[HSE06 ΔSCF on r²SCAN+rVV10 geometries] bare a-InGaZnO4 surface, N atom (bonded to 2 H and N, and to Zn of the surface; donating an H bond to O; one of 2 alike) of intact adsorbed N2H4, adsorbed at a surface density of 0.86 × 10¹⁴ per cm² (remark: not checked against measurements; one small patch, and a learned potential made the glass): N 1s XPS chemical shift referenced to the N atom bonded to N and 2 H in the free N2H4 molecule = 1.70 eV
[GGA-PBEsol] hydroxylated α-Al2O3(0001), with 15.3 bridging OH per nm², band of the bend of OH bonded to two Al (the highest in wavenumber of 3 such; 6 modes per cell) at the reacting site before the step O-H* + Hf(MeCp)2Me(OMe) → O-Hf(MeCp)2(OMe)* + CH4, 1.4 nm² cell (remark: not checked against measurements): IR intensity per cell from the dynamic dipole normal to the surface = 52 km/mol
[one-shot HSE06 on r²SCAN+rVV10 orbitals and geometries] a free-standing (111) film of 5 cation layers cut from polar orthorhombic (Pca21) ZrO2, polar axis c, in-plane lattice relaxed, with areas as cut, with 1 × (OH⁻ added on the positive face and H⁺ added on the negative face) per 46 Å² cell (remark: not checked against measurements): surface energy per unit area (mean of both faces, relative to the crystal and free H2O at 0 K) = 0.84 J/m², excess energy over the bulk monoclinic (P21/c) polymorph and free H2O molecules at 0 K = 303.3 meV per cation, energy of the uncleaved crystal above the bulk monoclinic phase (space group P21/c) = 62.4 meV per cation, E_ads per charge pair put on the faces of the bare film by taking up H2O (negative if favourable) = -2.046 eV
[ωB97X-D3(BJ)] first-order saddle point on the gas-phase ligand-exchange pathway from GeCl4 + BH3 to GeHCl3 + BH2Cl, S = 0 pathway: imaginary frequency magnitude = 117 cm-1, r_Ge–B (extra reactant–reactant bond) = 2.42 Å, Ge-B Mayer bond order (extra bond between the reactants) = 0.21, sum of Hirshfeld charges on the atoms of the first reactant = 0.13 e
[optB88-vdW//rev-vdW-DF2] CH3OH(ads) → CH3O(ads) + H(ads) on the Ru(0001) surface (remark: the same calculation in rev-vdW-DF2 missed its lab check): barrier height from the adsorbed reactant to the transition state = 0.78 eV, ETS relative to the gas-phase reactant = 0.00 eV
[RPBE//rev-vdW-DF2] CH2CHI(ads) on Pt(111) (remark: the same calculation in rev-vdW-DF2 missed its lab check on binding energies): ΔG of adsorption at 200 °C and a pressure of 10 Pa, harmonic adsorbate model = 0.51 eV, ΔG of adsorption at 300 °C and a pressure of 10 Pa, harmonic adsorbate model = 0.79 eV, ΔG of adsorption at 400 °C and a pressure of 10 Pa, harmonic adsorbate model = 1.07 eV
[ωB97M-V/SMD//B3LYP-D4] second transition state in the aqueous cleavage of the Ge-Ge bond of Ge(GeH3)2F-GeH3 (a cluster model of germanium) by HF2⁻, 3 further explicit waters, etchant at 1 mol/L, associative path; at this point: Ge-F forms, Ge-Ge breaks and H transfer: bond order (Wiberg) of the Ge–Ge linkage to the departing fragment = 0.09, central Ge atomic charge (IAO) = 0.96 e, q_IAO(leaving Ge) = -0.38 e, Wiberg bond index (WBI) for the incipient Ge–F bond = 0.05
[r²SCAN+rVV10//rev-vdW-DF2] reaction Mo(C6H6)2* → Mo(cyclo[CCHCHCHCHCH])(C6H6)* + H* on Mo(110) precovered with 4.6 NH per nm², slab cell with a surface area of 1.75 nm² (remark: the same calculation in rev-vdW-DF2 missed its lab check on clean surfaces' barriers; any barrier to entering the layer is left out): ETS relative to the gas-phase reactant = -0.73 eV
[PW6B95-D3(BJ)//ωB97X-D3(BJ)] gas-phase ligand exchange Ir(MeCp)(cod) + AlH3 → IrH(cod) + AlH2(MeCp), cod: 1,5-cyclooctadiene (remark: not checked against measurements; one step's saddle wasn't found in DFT): ΔHTS (298 K, singlet, step 1 of 2, vs. separated reactants) = 17.5 kJ mol⁻¹
[PBE0-D3(BJ)//ωB97X-D3(BJ)] Mo(PF3)⁺ + PF3 + 2e⁻ channel in electron ionization of gas-phase Mo(PF3)2 (remark: not checked against measurements; a ground state's spin is unsure): thermochemical threshold at 0 K = 7.78 eV
[PBEsol ΔSCF on r²SCAN+rVV10 geometries] bare m-HfO2(-111) surface, Si atom (bonded to 4 Cl, and to O of the surface) of intact adsorbed SiCl4, adsorbed at a surface density of 0.76 × 10¹⁴ per cm² (remark: not checked against measurements; at best metastable, as a reacted form is lower): Si 2p3/2 CLS relative to Si coordinated to 4 Cl in an isolated SiCl4 molecule = -1.88 eV
[LAK on r²SCAN geometries] amorphous In-Ga-Zn oxide (In:Ga:Zn = 2:3:1), O atom (bonded to 1 In and 2 Ga; 3.78 Å from the defect) at interstitial H (charge -1; as H on metal; nearest metals Zn at 1.6 Å, Ga at 2.6 Å, Ga at 2.7 Å, Ga at 3.1 Å and Ga at 3.1 Å) (remark: such values missed their lab check; a learned potential made the glass; usually not the lowest form at this charge): ¹⁷O QCC (C_Q) = 5.43 MHz
[CCSD(T)//PBE0-D3(BJ)] the gas-phase reaction Sn(SiH3)Cl3 → Sn(SiH3)Cl2 + Cl: bond dissociation energy at 298 K (as an enthalpy) = 357.9 kJ mol⁻¹
[LAK with a full core hole on r²SCAN geometries] amorphous In-Ga-Zn oxide (In:Ga:Zn = 5:1:3), O atom (neighbours Zn at 1.98 Å (which has 4 O), Zn at 1.98 Å (4 O), Zn at 2.00 Å (4 O), In at 2.16 Å (6 O)), defect-free, quenched sample 1, 1 eV broadening, energy scale calibrated to ZnO's measured peak (remark: such values missed their lab check; a learned potential made the glass): O K-edge onset energy (σ = 0.25 Mb) = 531.84 eV, center of mass of the O K-edge XAS spectrum between 528 and 548 eV = 538.41 eV, O K-edge XAS peak position (1st of 2 peaks) = 534.7 eV, energy of the 2nd of 2 peaks in the O K-edge XANES = 537.1 eV
[transition-state theory on rev-vdW-DF2//r²SCAN+rVV10] bare cubic TaN(100), distorted, reaction MoF6 → MoF5* + F*, 1.54 nm² slab cell, gas phase at 10 Pa (remark: this method missed its lab check on sticking probabilities; a lower path may exist; a structure isn't fully relaxed; its electronic state is in doubt; the ideal slab's distortion is peculiar to this cell): Arrhenius activation energy Ea with the adsorbed state as initial state, T = 250 °C = 0.16 eV, decadic logarithm of the rate coefficient in s⁻¹ for reaction out of the adsorbed state at 250 °C = 11.4, log10 of the reverse rate constant in s⁻¹ at 250 °C = -11.3, log10 of the reactive sticking probability at 250 °C = 0.0
[PBE0-D3(BJ)//ωB97X-D3(BJ)] electron-induced fragmentation of a free CHF2OCH3 molecule into CHF2 + OCH3⁺ + 2e⁻ with the ion in a rearranged structure, parent molecule: difluoromethyl methyl ether: thermochemical threshold at 0 K = 11.43 eV
[LAK ΔSCF on r²SCAN geometries] amorphous In-Zn-O with In:Zn = 2:1, O atom (neighbours Zn at 1.97 Å (which has 4 O), In at 2.16 Å (7 O), In at 2.18 Å (5 O), In at 2.21 Å (5 O); 2.51 Å from the defect) at interstitial H (charge -1; as H on metal; nearest metals In at 1.9 Å, In at 1.9 Å, In at 3.0 Å, In at 3.1 Å and In at 3.4 Å) (remark: not checked against measurements; a learned potential made the glass; the structure isn't a minimum in HSE06; usually not the lowest form at this charge; without the cell's charged background, about 0.2 eV higher per unit of positive charge): ΔBE(O 1s) relative to the O mean in the defect-free film = -0.60 eV
[ωB97M-V//ωB97X-D3(BJ)] gas-phase dissociation C2F5CH=CH2⁻ (much stretched) → CH2CHCF2⁻ + CF3, parent molecule: 3,3,4,4,4-pentafluoro-1-butene (remark: not checked against measurements; the ion is at best metastable; a dipole-bound anion wouldn't show in this basis): fragmentation energy at 0 K = 2.76 eV
[DD-RSH-CAM] ZB GaAs, W(Ga): r_min(W–As), charge state q = +1 = 2.44 Å, W dopant offset from the lattice site at q = +1 = 0.09 Å, r_min(W–As), charge state q = 0 = 2.46 Å, W dopant offset from the lattice site at q = 0 = 0.07 Å, r_min(W–As), charge state q = -1 = 2.40 Å, W dopant offset from the lattice site at q = -1 = 0.01 Å
[r²SCAN] In-Ga-Zn oxide (amorphous, 2:1:3 metal atomic ratio), Zn atom (bonded to 4 O; 3.47 Å from the defect) at an O vacancy (charge +2; the missing O was bonded to 2 In, 1 Ga and 1 Zn; nearest metals In at 2.4 Å, In at 2.5 Å, Zn at 2.6 Å, Ga at 2.8 Å and Zn at 2.9 Å) (remark: not checked against measurements; a learned potential made the glass; without the cell's charged background, about 0.2 eV higher per unit of positive charge; with the core hole its sign may differ): initial-state Zn 1s core-level shift (CLS) from the mean Zn binding energy in the defect-free film = -0.10 eV, Zn 1s binding energy shift in the initial-state approximation, relative to the same atom without the defect = -0.07 eV
[optB88-vdW//rev-vdW-DF2] CH3NH2(ads) on Co(0001) (remark: the same calculation in rev-vdW-DF2 missed its lab check): energy of adsorption (negative = exothermic) = -1.09 eV, formation energy E_f with respect to gaseous CH4, NH3 and H2 = -0.06 eV
[r²SCAN+rVV10] (100) silicon with a 2×1 dimer reconstruction and every dimer atom singly H-terminated, etch step (*Si)2(*SiH)SiH + HCl(g) → (*Si)2SiHCl + *SiH2 (HCl breaking the Si-Si dimer bond; biaxially strained by +2%), A_cell = 1.23 nm²: length of the newly formed Si–Cl bond in the product = 2.07 Å, length of the newly formed Si–H bond in the product = 1.48 Å
[ωB97X-D3(BJ)] gaseous AlH(OH)⁻, singlet, anion of: hydrido(hydroxo)aluminium: energy of zero-point vibrations = 0.479 eV
[harmonic transition-state theory on r²SCAN+rVV10//rev-vdW-DF2] cyclo[C(CH2CH3)(O)CHCCHCH]_ads → cyclo[C(CH2CH3)(O)CCCHCH]_ads + H_ads at the rhodium (211) surface (remark: the same calculation in rev-vdW-DF2 missed its lab check on barriers; the slab's lower magnetic state isn't used): log10 k_fwd (s⁻¹) at 200 °C = 8.9, log10 k_fwd (s⁻¹) at 300 °C = 9.8, log10 k_fwd (s⁻¹) at 400 °C = 10.4, base-10 logarithm of the per-site reverse rate constant in s⁻¹ at 300 °C and unit coverages = 6.0
[r²SCAN+rVV10] short-circuited W(110)/wurtzite AlN(0001)/W(110) capacitor, 8 cation planes thick, bcc W strained to fit the film, abrupt single-domain model, polarized from bottom to top, with one N moved from the film's outermost layer into the electrode at the top interface, one per 42 Å², neutral cell, planes counted from the interface that the polarization points away from (remark: not checked against measurements): g(EF) for cation layer 1 = 0.012 per eV per cation, g(EF) for cation layer 2 = 0.0010 per eV per cation, g(EF) for cation layer 3 = 0.00011 per eV per cation, g(EF) for cation layer 4 = 2.2e-05 per eV per cation, g(EF) for cation layer 5 = 6e-05 per eV per cation, g(EF) for cation layer 6 = 0.00078 per eV per cation
[scalar-relativistic Hartree-Fock] an isolated pair of neutral V and W atoms, lowest electronic state found, relative to the separate atoms (remark: not checked against measurements): interatomic potential at 0.7 Å = 659.1 eV, interatomic potential at 0.8 Å = 374.4 eV, interatomic potential at 0.9 Å = 217.6 eV
[HSE06 (partly with r²SCAN force constants) + T-matrix and Boltzmann transport] bixbyite In2O3, La(In), In(C2) site, q = 0 (remark: the same calculation in r2SCAN missed its lab check): lattice heat conductivity for 1 × 10¹⁷ defects per cubic centimetre at 300 K = 12.8 W m⁻¹ K⁻¹, phonon heat conductivity for 1 × 10¹⁸ defects per cubic centimetre at 300 K = 12.7 W m⁻¹ K⁻¹, lattice thermal conductivity at 300 K for a defect concentration of 1 × 10¹⁹ cm⁻³ = 12.6 W m⁻¹ K⁻¹, kph (300 K, defect conc. 1e20 cm⁻³) = 11.5 W m⁻¹ K⁻¹, phonon thermal conductivity at 300 K and a defect density of 1 × 10²¹ cm⁻³ = 8.07 W m⁻¹ K⁻¹
[r²SCAN+rVV10] Ru(EtCp)2 adsorbed on AlN(0001), with NH2 on three in four of the top Al atoms and NH3 on the rest, molecular adsorption, coverage 1.00 nm⁻² (remark: the slab has an unscreened polarization field): minimum nonbonded H(ads)···H(surf) distance = 2.12 Å, largest adsorption-induced change in Ru-C bond length = 0.011 Å
[DD-RSH-CAM] rutile TiO2 (space group P4_2/mnm, no. 136), W(Ti) (remark: spin-orbit coupling matters here, and is left out; less sure for a partly filled d or f shell): (2+/1+) level relative to the valence band maximum = 3.21 eV, (2+/1+) level's depth below the conduction band minimum = 0.87 eV, (1+/0) level relative to the valence band maximum = 3.70 eV, (1+/0) level's depth below the conduction band minimum = 0.38 eV
[r²SCAN ΔSCF on r²SCAN+rVV10 geometries] β-Si3N4(0001) (6.0 NH2/nm², 6.0 NH/nm²), surface Si atom (bonded to 3 N, and to C of the adsorbate; 1.4 Å below the adsorbate-free surface's top heavy atom) beside reacted CO (turned into CH2NO (with NH2 from the slab, on Si)), adsorbed at a surface density of 0.67 × 10¹⁴ per cm² (remark: its lab check passed, but had no case like this; other products may be lower): Si 2p3/2 binding energy (referenced to the vacuum level of the adsorbate-free surface, calibrated to one measured line) = 104.58 eV, Si 2p3/2 core-level shift with respect to the substrate line = -0.09 eV, ΔBE_initial(Si 2p3/2) vs. substrate peak = -0.14 eV, final-state (screening) contribution to the Si 2p3/2 binding energy shift from the substrate line = 0.05 eV
[ωB97M-V/SMD//B3LYP-D4] splitting of the silicon–nitrogen bond of Si(OH)2-NH in the Si(OH)2NH(SiH2NH) ring, a molecular model of silicon nitride, through H3O⁺-mediated acid hydrolysis in water, 3 additional explicit water molecules, 1 M etchant, associative mechanism (remark: this method missed its lab check): Gibbs free energy of the reactant complex relative to the separated reactants at 25 °C = 0.5 kJ mol⁻¹, Gibbs energy of activation Δ‡G for TS1 measured from the isolated reactants (formation of the Si-O bond, 25 °C) = 5.6 kJ mol⁻¹, ΔG of the first intermediate (adduct) vs. separated reactants at 25 °C = -29.9 kJ mol⁻¹, Gibbs energy ΔG of the 2nd intermediate (addition complex) relative to the infinitely separated reactants at 25 °C = -29.7 kJ mol⁻¹, ΔG of the product complex vs. separated reactants (25 °C) = -111.0 kJ mol⁻¹
[r²SCAN ΔSCF] CuAu-I ordered In0.5Ga0.5As, H(i)–V(As), In and Ga in alternate (001) planes (the real alloy is mostly random), charge +2, atom: As with 2 Ga at 2.49 Å and 2 In at 2.66 to 2.68 Å, 4.0 Å from the defect (remark: such values missed their lab check; one k-point can split like atoms by about 0.3 eV): As 3d BE shift vs. pristine crystal = 0.53 eV, initial-state term of ΔEB(As 3d) (defective minus perfect crystal) = 0.58 eV, final-state contribution to the As 3d core-level shift relative to the perfect crystal = -0.05 eV